crystal, space group, method, electron effective mass [electron masses]
Rb3Na3CrBr8, C2/m, r²SCAN+U+rVV10, 5.90
NaDyP2S6, "P-1, triclinic", r2SCAN, 1.10
Na4InIr3S8, R-3m, r2SCAN, 0.49
NaTl3Np2S6, "C2/m, monoclinic", r²SCAN+rVV10, 9.40
KPdUSe3, "Cmcm, orthorhombic", r²SCAN+rVV10, 3.00
CaMg3O4, "Pmmm, orthorhombic", r2SCAN, 0.37
CuGaW2O8, "C2/c, monoclinic", r2SCAN, 2.00
Rb2InTiI6, "P-1, triclinic", r²SCAN+U+rVV10, 3.00
Sr4Zr3O10, Pbca, r2SCAN, 0.76
K2Cu2GeS4, "P2/c, monoclinic", r2SCAN, 0.48
Pr2(CN2)3, "C2/m, monoclinic", r2SCAN, 0.80
K5USe5, "C2/m, monoclinic", r²SCAN+rVV10, 4.30
Li3Pr2(BO3)3, P21/c, r2SCAN, 3.80
TlMgPuO6, "P4_2nm, tetragonal", r2SCAN, 1.70
Rb2NiPu3O12, "R-3m, rhombohedral", r2SCAN, 8.40
C13H14Br2, "P-1, triclinic", r²SCAN+rVV10, 11.00
rubidium dichromate, "P2_1/c, monoclinic", r2SCAN, 36.00
zinc tantalate, "C2/m, monoclinic", r2SCAN, 2.10
Eu(NH3)2Br2, C2/m, r²SCAN+rVV10, 0.40
ordered K1.5Li0.5NpO3, "C2/m, monoclinic", r2SCAN, 29.00
Ag3RuF7, "Cm, monoclinic", r2SCAN, 6.00
Tl3In3CrBr8, "C2/m, monoclinic", r²SCAN+U+rVV10, 32.00
MgZn2O3, "P-3m1, trigonal", r2SCAN, 0.28
KCeAuSe3, "Cmcm, orthorhombic", r²SCAN+rVV10, 45.00
ordered Cs1.5Na0.5Te, "Ibam, orthorhombic", r²SCAN+rVV10, 0.31
C4H6ON2S2, "P-1, triclinic", r²SCAN+rVV10, 2.30
SeBrCl3, "Cc, monoclinic", r²SCAN+rVV10, 1.20
C5H11NO2, Pnma, r²SCAN+rVV10, 1.90
Rb2Mn2InCl7, "I4/mmm, tetragonal", r²SCAN+U+rVV10, 1.20
Ba3NiSb2O9, "P6_3/mmc, hexagonal", r²SCAN+U, 0.38
stannite copper cadmium germanium sulfide, -, r2SCAN, 0.16
Na2SiN2, "Pbcn, orthorhombic", r2SCAN, 0.39